DFT results

4H-SiC in P63mc, Mo on Si's site, 4H polytype, charge -1, spin 3/2, on the quasi-cubic site of Si, about Cs symmetry, nucleus: Mo with 4 C at 2.05 to 2.09 Å, part of the defect and with the most spin; DD-PBE0 on HSE06 geometries (remark: transition-metal guests' couplings missed their lab check; the orbital term is left out, and may be large); isotropic ⁹⁵Mo hyperfine coupling a: 40.5 MHz; axial ⁹⁵Mo hyperfine coupling b (A∥ = a + 2b): -6.70 MHz
bixbyite In$_{2}$O$_{3}$ in No. 206, silicon–molybdenum complex (Si$_{\mathrm{In}}$–Mo$_{\mathrm{In}}$), charge +2, spin 1, on the In site with 6 O at a mean 2.19 Å and the In site with 6 O at a mean 2.19 Å, about C1 symmetry, nucleus: Mo with 6 O at 1.92 to 2.27 Å, part of the defect and with the most spin; PBEsol on HSE06 geometries (remark: transition-metal guests' couplings missed their lab check; the orbital term is left out, and may be large); isotropic ⁹⁵Mo hyperfine coupling a: 34.5 MHz; axial ⁹⁵Mo hyperfine coupling b (A∥ = a + 2b): -8.15 MHz